DFT results

| Compound | Space group | Case | Method | γ$_{surf}$ [J/m2] |
|---|---|---|---|---|
| Ti$_{3}$GaC | P4/mbm, #127 | (100) face, film 11.6 angstroms in thickness | r2SCAN meta-GGA | 2.36 |